First-principles data

When Cd4 S1 Se4 Zn1 [Imm2, no. 44] is calculated with r²SCAN+D4, the computed E_gap is 1.16 eV.
When sphalerite ZnSe (-3% strain applied along the [111] axis) is calculated with DFT-HSE06, the computed E_gap is 2.34 eV. As measured, unstrained ZnSe (F-43m) has a band gap of 2.6 eV (0 K).
We ran PBEsol+U on O4 Sn1 Ti1 [Cmmm, no. 65] and found that its computed E_gap is 1.91 eV.
We ran DFT-r2SCAN on Ni3 Pd1 Si4 [Amm2, no. 38] (+1% (100) biaxial strain) and found that its computed E_gap is 0.00 eV.
When CuRh2 [I4/mmm] is calculated with DFT-PBEsol, the computed E_gap is 0.00 eV.
When Ba2Mg2SeS3 [Pmm2] is calculated with DFT-HSE06, the computed E_gap is 3.05 eV.
When Bi3 Ni4 P1 Te4 [P3m1, no. 156] is calculated with rVV10, the computed E_gap is 0.00 eV.
We ran DFT-HSE06 on O2 S1 [Fdd2, no. 43] and found that its computed E_gap is 5.02 eV.
When Pt3Li2 [P-3m1] (on the lattice of Pt3Ag2) is calculated with DFT-HSE06, the computed E_gap is 0.00 eV.
When Ag1 Cu2 Pt1 [P2/m, no. 10] is calculated with DFT (LDA), the computed E_gap is 0.00 eV.
We ran RS-DDH on weberite-type La3TaO7 (+0.5% strain applied along the [100] axis) and found that its computed E_gap is 5.58 eV. Experiment gives unstrained La3TaO7 (orthorhombic weberite, Cmcm) a band gap of 4.6 eV.
We ran DFT-HSE06 on Cd2 S3 Te2 Zn3 [Cm, no. 8] and found that its computed E_gap is 1.46 eV.
When Al2 C2 Hf1 Sc3 [P3m1, no. 156] is calculated with DFT-HSE06, the computed E_gap is 0.00 eV.
We ran DFT-HSE06 on Fe3 Ga1 Si2 [P6/mmm, no. 191] and found that its computed E_gap is 0.00 eV.
We ran DFT-HSE06 on CdZn3S3Se [P3m1] and found that its computed E_gap is 2.49 eV.
When Ga3AlPN3 [Pm] is calculated with PBE0-1/3, the computed E_gap is 2.08 eV.
We ran DFT-r2SCAN on Mg2 Pt1 Zn3 [R-3m, no. 166] and found that its computed E_gap is 0.00 eV.
We ran DFT-r2SCAN on As2 Ba1 Sb2 Sr1 [Pm, no. 6] and found that its computed E_gap is 0.00 eV.
We ran HISS on Cu2 In2 Sb1 Sn1 [P-4m2, no. 115] and found that its computed E_gap is 0.00 eV.
We ran DFT-r2SCAN on F6 Sr1 Zn2 [P-31m, no. 162] and found that its computed E_gap is 5.37 eV.
We ran rev-vdW-DF2 on Sn2GeSi5 [R3m] and found that its computed E_gap is 0.00 eV.
When ZrSi2CGe2 [Imm2] (+3% biaxial strain in the (100) plane) is calculated with DFT-PBEsol, the computed E_gap is 0.00 eV.
We ran mBJ on Hg1 Mg1 Te2 [P-4m2, no. 115] (+1% (001) biaxial strain) and found that its computed E_gap is 1.32 eV.
We ran optB86b-vdW on Hf2 Mo1 [Cmcm, no. 63] (+2% [010] uniaxial strain, lateral dimensions fixed) and found that its computed E_gap is 0.00 eV.